Crystal & Symmetry & Functional & Remark & Calculated band-gap energy [eV] \\
\hline
Ga2 Pd1 Pt1 V2 & P$\bar{6}$m2, hexagonal & PBEsol+DMFT & not the ground state & 0.0 \\